Simulation summary

We ran HSE06 hybrid DFT on the yttrium–oxygen complex (Y_{Al}–O_{i}) in sapphire (Al2O3) (charge -1, spin 1/2, about C1 symmetry, nucleus: O with 3 Al at 1.79 to 1.90 Å and 1 Y at 2.11 Å, 3.86 Å from the atom with the most spin) (remark: this charge is never the stable one) and found that its net p spin on the atom (in its PAW sphere) is 0.025 electrons.